At the ωB97M-V//ωB97X-D3(BJ) level, gaseous Ga(NEtMe)2 (name: bis(ethylmethylamido)gallium) shows a N 2p share of the orbital emptied by vertical ionization of 31 %, a Ga 4s share of the orbital emptied by vertical ionization of 27 %, a Ga 4p share of the orbital emptied by vertical ionization of 23 %, a H 1s share of the orbital emptied by vertical ionization of 7 %, a C 2p share of the orbital emptied by vertical ionization of 5 % and a share of the orbital emptied by vertical ionization that lies outside the free atoms' occupied shells of 5 %. According to transition-state theory on r2SCAN+rVV10, the reaction GeCl4(g) → GeCl3* + Cl* (dissociative adsorption) at the two atoms of one dimer (bare Si and bare Si) on otherwise H-covered Si(001)-2×1 (2.36 nm² cell) (remark: this method missed its lab check on barriers) has a log10 of the rate constant of crossing the barrier in s⁻¹ (from the adsorbed state, 800 °C) of 11.3 and a log10 of the rate constant of crossing the barrier in s⁻¹ (from the adsorbed state, 1000 °C) of 11.4.